First-principles data

Within DFT-r2SCAN, As on Ga's site next to Cu on Ga's site in zinc-blende GaAs (space group F-43m) (charge 0, atom: As with 1 Cu at 2.36 Å and 3 Ga at 2.41 to 2.42 Å, 2.4 Å from the defect) is found to have a Bader charge of As (ground state) of -0.59 e and a change in the Bader charge of As (from the perfect crystal) of 0.08 e.
A surface As atom (bonded to Ga and In, and to N of the adsorbate; 1.2 Å above the adsorbate-free surface's top heavy atom) beside reacted NF3 (split into F2N (on As) and F (on Ga and In)) on clean In0.5Ga0.5As(110) slab (θ = 0.69 nm⁻²) was studied in r2SCAN on r2SCAN+rVV10 geometries (remark: the alloy is an ordered stand-in; other products may be lower), where its Bader charge of As (ground state) equals 0.03 e and its Bader charge of As (with the core hole, counting its charge) equals -0.05 e.
Within DFT-r2SCAN, a substitutional Be impurity at the Al site in cubic AlAs (defect charge of -1) is found to have a Bader charge of As (mean over 4 atoms 2.3 Å from the defect's centre) of -1.99 e, a Bader charge of Al (mean over 3 atoms 3.9 Å from the defect's centre) of 1.98 e and a Bader charge of Al (mean over 9 atoms 4.0 Å from the defect's centre) of 1.99 e.
A vacancy–As defect pair (V_Ga–As_N) in hexagonal GaN (charge -3, atom: As with 3 Ga at 2.32 to 2.33 Å and 3 N at 2.88 to 2.92 Å, part of the defect) was studied in DFT-r2SCAN, where its Bader charge of As (ground state) equals -0.58 e.